Computed values

low-density amorphous InGaZnO₄ (5.53 g/cm³), Ga atom (bonded to 4 O at 1.79 to 1.92 Å), non-defective cell, melt-quench realization 8 by r2SCAN with semicore states (remark: such values missed their lab check; a learned potential made the glass) => ⁷¹Ga quadrupole coupling constant (C_Q) 28.9 MHz